Computed values

crystal, symmetry, system, theory, remark, result
homogeneous gas reaction in which W(CH3)3Br2 and Al(CH3)3 swap ligands to yield W(CH3)4Br and Al(CH3)2Br, -, -, r2SCAN-D4//ωB97X-D3(BJ), not checked against measurements; strong spin-orbit coupling is left out, "transition-state enthalpy at 298 K relative to the separated reactants, doublet path, step 1 of 2 -8.9 kJ/mol"
monoclinic HfO2, "P21/c, monoclinic", "pair made of lutetium at the hafnium position and yttrium at the hafnium position, charge -1, spin 1/2, about C1 symmetry, nucleus: O with 3 Hf at 2.05 to 2.16 Å, 2.65 Å from the atom with the most spin", HSE06, this charge is never the stable one, PAW-sphere p spin population of the atom 0.075 electrons
"ZnEt2 adsorbed on chlorinated α-Al2O3(0001), with 5.1 terminal Cl and 5.1 bridging OH per nm²", -, "molecular adsorption, coverage 0.73 nm⁻²", rev-vdW-DF2//r2SCAN+rVV10, not checked against measurements, "adsorption energy, defined as E(adsorbate/surface) − E(surface) − E(free adsorbate) -0.29 eV"
zircon (ZrSiO4), -, "missing oxygen atom, spin-polarized, total moment 1 μB at charge state +1 and 0 μB at charge state 0", r²SCAN, "one charge is never the lowest (negative U); such barriers missed their lab check, and real ones can be far lower", "classical electron-capture energy barrier from the crossing of the configuration-coordinate curves, initial charge +1 0.69 eV; Marcus activation energy for electron capture by the defect in charge state +1 0.56 eV; ΔEb for hole capture, q = 0 (classical, from potential energy curves along the configuration coordinate) 0.19 eV; Eb (Marcus), hole capture, q = 0 0.17 eV"
HF2⁻-mediated Si–O bond scission in aqueous SiF3-OGa(OH)2(H2O) (a molecular model of gallium silicate), -, "associative attack at 1 molar etchant, with 3 more water molecules included explicitly", ωB97M-V/SMD//B3LYP-D4, "this method missed its lab check; in ωB97M-V/SMD it lies below a neighboring minimum, so is no barrier from that side; includes the metal's uptake of water; the metal may hold too few waters; forms with a further bridge, which can be much lower, were left out", "ΔG‡ of TS2 (2 H transfers) measured from the separated reactants at 25 °C -28.4 kJ/mol; relative Gibbs energy of TS4 (3 H transfers, 25 °C, separated reactants taken as zero) -28.2 kJ/mol"
vitreous Na2Si2O5, -, "reaction Na-O + NH3 → Na-NH2 + H-O of one molecule with one Na-O bond, one representative 2.33 Å Na–O bond, attacked Na bonded to 5 O, leaving O bonded to 1 Si and 3 Na at 94°, 101° and 113° to the bond, before the molecule arrives", r2SCAN+rVV10, a learned potential made the glass, Bader atomic charge Q of the attacked sodium centre 0.88 e; atoms-in-molecules (AIM) net charge of the leaving oxygen -1.60 e
Mo vacancy near the interface of a-HfO2 on single-layer MoS2, -, "3.1 Å into the monolayer MoS2 from interface 2, at a site bonded to 6 S, Fermi level at the VBM of monolayer MoS2, against bcc Mo", HISS, one site in one model; the carrier is trapped on other atoms nearby; not converged with the cell's size; a hybrid's energy for a metal is a doubtful reference; not checked against measurements, ΔHf (q = +1) 6.51 eV; ΔHf (q = -2) 10.33 eV; ΔHf (q = -3) 12.51 eV
gaseous hydroxytrimethylsilane (SiMe3(OH)), -, "Si atom (bonded to O and 3 C), free gas-phase molecule", all-electron r2SCAN ΔSCF on r2SCAN+rVV10 geometries, -, XPS chemical shift of Si 2p3/2 vs. Si bonded to 4 H in SiH4(g) -0.75 eV
amorphous GeSe2, -, one NH3 molecule, r2SCAN+rVV10, "not checked against measurements; a learned potential made the glass; in some cells a lower path may be missing, or counted from a lower form of the glass, or the top is approximate, as no saddle converged, or one of the path's saddles is unconfirmed, so the barrier may be too low", "median migration energy Em of 5 model cells (deepest site to the peak of the lowest-barrier path across the glass) 0.96 eV; ZPE-corrected diffusion barrier (highest point on the lowest-barrier path through the glass, relative to the most stable site, median of 5 cells) 0.99 eV"
"Mo(110)-(2×1)-O, 0.5 ML O in threefold hollow sites", -, "one impact of a neutral 25 eV Ar atom, incident along the normal, on a line that passes 0.97 Å from Mo 0.1 Å below the top and 1.70 Å from Mo at the top, slab at 0 K", r2SCAN molecular dynamics, "one trajectory, not a mean", "Ar projectile depth at deepest penetration (from the topmost host atom, positive downward) -0.88 Å; shortest distance reached between the projectile and any molybdenum atom 1.64 Å; shortest distance reached between the projectile and any oxygen atom 2.50 Å; maximum recoil energy of any Mo target atom 7.89 eV; maximum recoil energy of any O target atom 0.39 eV"
"lithium and vanadium co-doped AlN, rocksalt phase, at 8.33% and 8.33% of the cation sites, respectively", -, "zero external stress, random alloy modelled by one Al40Li4V4N48 SQS", r2SCAN+rVV10, "this method missed its lab check; a structure has almost no gap, so the k-mesh may be too coarse", total energy relative to the wurtzite structure 103.9 meV per formula unit
interstitial H near the interface of SiO2 on relaxed Si0.5Ge0.5(001), -, "8.6 Å from interface 1 inside Si0.5Ge0.5, charge-dependent bonding: 2 Si at +1, 1 Si at -1", TASK, one site in one model; the same calculation in HSE06 missed its lab check, effective U for charge state 0 -0.44 eV
α-cristobalite SiO2(101) with 4.9 single silanols per nm², -, "Al atom (bonded to 2 C and 2 Cl) of intact adsorbed [AlMe2Cl]2, coverage 0.61 per nm²", PBEsol ΔSCF on r2SCAN+rVV10 geometries, "its lab check passed, but had no case like this; partly dissociated, with a bond stretched by over 18%; its calibration, in a metal, may not carry over", "Al 2p3/2 binding energy (referenced to the vacuum level of the adsorbate-free surface, calibrated to one measured line) 79.11 eV"
a-In–Ga–Zn–O with cation ratio In:Ga:Zn = 3:2:1, -, "O atom (bonded to 1 In, 1 Ga and 1 Zn; to 2 In, 1 Ga and 1 Zn without the defect; 2.47 Å from the defect) at interstitial H (charge -1; as a hydroxyl; nearest metals Ga at 2.5 Å, Ga at 2.6 Å, Ga at 2.6 Å, In at 2.8 Å and In at 2.8 Å)", r²SCAN, "such values missed their lab check; a learned potential made the glass; it may ionize in a larger cell; metals trap two of the electrons, and in HSE06 such forms are almost never as stable as charge +1; includes a lasting rearrangement of the glass", electric quadrupole coupling constant C_Q of the O-17 nucleus 3.70 MHz; asymmetry parameter of the nuclear quadrupole interaction 0.59
a-InGaO (In:Ga = 2:1), -, "O atom (bonded to 4 In; 3.71 Å from the defect) at an O vacancy (charge +2; the missing O was bonded to 2 In and 1 Ga; nearest metals Ga at 2.0 Å, In at 2.3 Å, In at 2.6 Å, Ga at 2.9 Å and Ga at 3.7 Å)", HSE06 on r2SCAN geometries, such values missed their lab check; a learned potential made the glass, electric quadrupole coupling constant C_Q of the O-17 nucleus 3.95 MHz
a-In–Ga–Zn–O with cation ratio In:Ga:Zn = 1:3:6, -, "O atom (neighbours Zn at 1.95 Å (which has 4 O), Zn at 1.96 Å (4 O), Zn at 2.01 Å (4 O), Zn at 2.11 Å (4 O); 2.0 Å from the defect) at an O vacancy (charge +2; the missing O was bonded to 1 Ga and 3 Zn; nearest metals Zn at 2.0 Å, Zn at 2.1 Å, Zn at 2.1 Å, Ga at 2.5 Å and Zn at 3.2 Å)", r2SCAN with half a core hole, such values missed their lab check; a learned potential made the glass, E_onset(with defect) − E_onset(without defect) for the same atom's O K-edge absorption 0.24 eV; shift in the center of gravity of the O K-edge absorption relative to the same atom without the defect -0.22 eV
Re, "P63/mmc, hexagonal", "free-standing (0001) slab, 0.22 nm thick,, 1 monolayer", r²SCAN, "the relaxation wasn't fully converged; magnetic here, unlike the bulk, perhaps spuriously", maximum atomic magnetic moment 0.91 μB; net magnetic moment per 1-atom cell (sum of atomic moments) 0.91 μB
anatase TiO2, -, "cobalt at the titanium position, charge state -1, S = 2, approximately Cs symmetry", HSE06, -, summed spin population Σρ(Co) 3.21 electrons; summed spin population Σρ(O) 0.71 electrons; summed spin population Σρ(Ti) 0.07 electrons
a-GaZnO (Ga:Zn = 2:1), -, "Ga atom (bonded to 5 O; 3.51 Å from the defect) at interstitial H (charge -1; as a hydroxyl; nearest metals Ga at 2.4 Å, Ga at 2.6 Å, Ga at 2.8 Å, Ga at 2.9 Å and Ga at 3.1 Å)", LAK on r2SCAN geometries, such values missed their lab check; a learned potential made the glass; metals trap two of the electrons, ⁷¹Ga NMR quadrupolar coupling parameter C_Q 20.2 MHz
unsupported (110) slab of rutile TiO2 (space group P42/mnm) containing 6 cation layers, -, "p(2×1), clean surfaces, 1 Si on Ti sites per 38 Å², dopants one cation layer below the surface", r2SCAN+rVV10, not checked against measurements, mean bond-vector displacement upon doping in cation plane 1 from the face nearest the dopants 0.04 Å; mean bond-vector displacement upon doping in cation plane 2 from the face nearest the dopants 0.11 Å; mean bond-vector displacement upon doping in cation plane 3 from the face nearest the dopants 0.05 Å; mean bond-vector displacement upon doping in cation plane 4 from the face nearest the dopants 0.01 Å; mean bond-vector displacement upon doping in cation plane 5 from the face nearest the dopants 0.01 Å; mean bond-vector displacement upon doping in cation plane 6 from the face nearest the dopants 0.00 Å
amorphous-phase InGaZnO4, -, "O atom (bonded to 2 In and 1 Ga; 3.43 Å from the defect) at interstitial H (charge +1; as a hydroxyl; nearest metals Ga at 2.5 Å, Ga at 2.5 Å, In at 2.8 Å, In at 2.8 Å and Ga at 3.2 Å)", LAK on r2SCAN geometries, such values missed their lab check; a learned potential made the glass; includes a lasting rearrangement of the glass, electric quadrupole coupling constant C_Q of the O-17 nucleus 4.62 MHz
perovskite SrZrO3 with 1 Bi for Sr and 1 Na for Sr in 8 formula units, -, "lowest arrangement found, stress-free, space group P1, pseudocubic axes a ≤ b ≤ c", PBEsol, not checked against measurements; functionals give different space groups, lattice parameter a 4.072 Å; lattice parameter b 4.082 Å; c 4.086 Å; Vf.u. 67.93 Å^3; average inter-octahedral bond angle at the shared anions 153.5 degrees; max. cell-angle deviation from 90° 0.8 degrees
a-In–Ga–Zn–O with cation ratio In:Ga:Zn = 5:1:6, -, "O atom (bonded to 3 In and 1 Zn; 3.17 Å from the defect) at an O vacancy with one H 2.0 Å away (charge -1; as H on metal; the missing O was bonded to 1 In, 1 Ga and 1 Zn; the metals nearest to the vacant site are Zn at 1.6 Å, Ga at 1.7 Å, In at 2.3 Å, Zn at 3.4 Å and In at 3.4 Å)", LAK on r2SCAN geometries, "such values missed their lab check; a learned potential made the glass; it may ionize in a larger cell; metals trap two of the electrons, and in HSE06 such forms are almost never as stable as charge +1", electric quadrupole coupling constant C_Q of the O-17 nucleus 1.70 MHz
a 2-atom Zn cluster on Ta(110), -, lowest flat-lying form, r2SCAN+rVV10, -, "r_min(Zn-Zn) within the cluster 2.76 Å; min. distance to a surface tantalum atom 2.63 Å; net Bader charge of the cluster -0.53 e; Σm_Hirshfeld over the cluster atoms (spin only) 0.0 μB; E_adh (vs. isolated cluster at its as-adsorbed geometry, positive if bound) 3.95 eV"